Simulation summary

one N atom on free-standing monolayer h-BN with a 21.8° tilt boundary of pentagons and heptagons, with B-B bonds, the relaxed defect's two sides differ, and one is called the upper; rev-vdW-DF2 on r2SCAN+rVV10 geometries (remark: r2SCAN+rVV10 missed the one such barrier measured; bonds of the sheet break open; only between two bound sites, not for getting free; leaving the opening costs more; changing places with one of the sheet's atoms may be far easier; partly strain, at r2SCAN+rVV10's lattice constant); barrier to pass through the sheet from where it lands (from above) 2.83 eV; barrier to pass through the sheet from where it lands (from below) 1.75 eV
single Nb atom on freestanding 1T-HfS2 monolayer with two S vacancies at nearest sites on opposite faces; RPBE on r2SCAN+rVV10 geometries (remark: not checked against measurements); barrier to pass through the sheet from where it lands 2.11 eV